ordered Sr0.75Ca0.25Sn3 [P4/mmm]
functional: r²SCAN
Im ε_inter at ħω = 3 eV: 5.6
Im ε_inter at ħω = 5 eV: 4.8

Al2AsY5 [I4/mcm]
functional: r²SCAN
electric field gradient V_zz at Al: -1.72 ×10²¹ V/m²
Al quadrupolar asymmetry parameter η_Q: 0.17
modulus of the aluminum nuclear quadrupole coupling e²Qq/h: 6.10 MHz
position of the highest-frequency peak in the aluminum NQR spectrum: 1.82 MHz
electric field gradient V_zz at As: -5.93 ×10²¹ V/m²
As quadrupolar asymmetry parameter η_Q: 0.00

B2Co2Sc [I4/mmm]
functional: r²SCAN
cell volume per atom: 10 Å3/atom

Bi8Ca4Pd3 [P-4m2]
functional: r2SCAN+rVV10
optical reflectivity R at 450 nm: 47 %
optical reflectivity R at 550 nm: 69 %
optical reflectivity R at 633 nm: 74 %
optical reflectivity R at 650 nm: 75 %

Ca2MnIrO6 [P21/m]
functional: r2SCAN+U
density-of-states mass of conduction electrons: 3.1 m_e
effective density of states for electrons at T = 300 K: 1.4e+20 cm^-3
energy offset of the next same-spin conduction band: 0.00 eV
separation between the spin-up and spin-down conduction band minima: 1.67 eV
effective hole mass: 0.91 m_e
m*_DOS,h: 2.6 m_e

Ba2Pd4Sn3Ge [P-4m2]
functional: r²SCAN
density of states at the Fermi level: 0.54 per eV per atom

CeN2SbU [I4mm]
functional: r²SCAN
⟨q_Bader⟩(Ce): 1.87 e
⟨q_Bader⟩(U): 2.16 e
⟨q_Bader⟩(Sb): -1.10 e
⟨q_Bader⟩(N): -1.46 e

O10TlV4 [P-1]
functional: r2SCAN+U shifted to the HSE06 gap
long-wavelength refractive index: 2.35
ε_∞: 5.52
optical constant n at 589 nm: 2.44
long-wavelength birefringence: 0.126
double refraction for 589 nm light: 1.228
direct absorption edge (α = 1 μm⁻¹): 1.78 eV